At the PBEsol + Landauer transport level, the Mo-on-Al substitutional defect at a CsCl-type RuAl Σ5 (310)[001] symmetric tilt CSL boundary (solute concentration per unit boundary area: 3.55 nm⁻²) (remark: the same calculation in r2SCAN missed its lab check on pure metals' clean boundaries; the solute hardly binds there; the solute's site lies off the boundary plane; may not be converged) shows a segregation-induced change in GB specific resistance of 0.18 fΩ m², an ASR (area-specific resistance) of 2.43 fΩ m², an average reflection probability R of 76.1 % and a G/A (Landauer) of 0.3136 ×10¹⁵ S/m².
According to r2SCAN + Landauer transport, B at the Σ3 (111) symmetric tilt boundary about [1-10] in bcc W (interstitial, 1.44 solute atoms/nm²) (remark: this method missed its lab check on pure metals' clean boundaries; may not be converged) has a segregation-induced change in GB specific resistance of -0.070 fΩ m², an ASR (area-specific resistance) of 1.40 fΩ m², an average reflection probability R of 54.2 % and a G/A (Landauer) of 0.3872 ×10¹⁵ S/m².
At the PBEsol + Landauer transport level, Ni at the symmetric (10-12)[1-210] tilt GB in Ru (hcp) (solute in place of Ru, solute density per area 5.84 nm⁻²) (remark: the same calculation in r2SCAN missed its lab check on pure metals' clean boundaries; may not be converged) shows a segregation-induced change in GB specific resistance of -0.072 fΩ m², an ASR (area-specific resistance) of 0.472 fΩ m², an average reflection probability R of 45.0 % and a G/A (Landauer) of 0.9532 ×10¹⁵ S/m².
According to r2SCAN + Landauer transport, Co_Al substitution at the Σ5 (210)[001] STGB in Cu3Au-type Al3Sc (solute concentration per unit boundary area: 0.89 nm⁻²) (remark: this method missed its lab check on pure metals' clean boundaries; may not be converged) has a segregation-induced change in GB specific resistance of 0.57 fΩ m², an ASR (area-specific resistance) of 2.10 fΩ m², an average reflection probability R of 54.8 % and a G/A (Landauer) of 0.2605 ×10¹⁵ S/m².